La3BiSe2 (space group #164) (+1.5% isotropic strain within the (0001) plane) was studied in LAK, where its electronic DOS in a window of about ±0.2 eV centered on the Fermi energy equals 0.487 states/eV per atom. Within hybrid DFT (HSE06), TiNb15 (space group #221) is found to have a formation enthalpy of 0.02 eV per atom.